First-principles data

compound	space group	functional	remark	energy of mixing from Al2GaP3 and Al2GaN3 in the Immm structure [meV/atom]
Al2 Ga1 N2 P1	C2, No. 5	LAK	doubtful: it includes the strain energy of another functional's geometry	317.2